Simulation summary

r2SCAN run on amorphous phase of InGaZnO₄ (3 K/ps quench), O atom (neighbours Zn at 1.90 Å (which has 5 O), Zn at 2.00 Å (4 O), In at 2.13 Å (5 O); 2.42 Å from the defect) at an O vacancy holding one H (charge -1; as H on metal; the missing O was bonded to 2 Ga and 1 Zn; nearest metals Zn at 1.4 Å, Ga at 1.4 Å, Ga at 2.0 Å, Zn at 3.4 Å and Zn at 3.7 Å) (remark: not checked against measurements; a learned potential made the glass; it may ionize in a larger cell; metals trap two of the electrons, and in HSE06 such forms are almost never as stable as charge +1; without the cell's charged background, about 0.2 eV higher per unit of positive charge; with the core hole its sign may differ) finished: initial-state O 1s core-level binding energy shift relative to the O average in the defect-free film = -0.90 eV, initial-state ΔBE(O 1s) vs. the same atom without the defect = -0.55 eV